Computed values

wurtzite aluminum nitride (space group P6_3mc, no. 186), hafnium-vacancy pair (HfAl–VN), charge 0, spin 1, about Cs symmetry, nucleus: Al with 3 N at 1.89 to 1.92 Å, 2.84 Å from the atom with the most spin by PBEsol on HSE06 geometries → ²⁷Al quadrupolar coupling constant 6.45 MHz, Voronoi atomic spin population ρ 0.214 electrons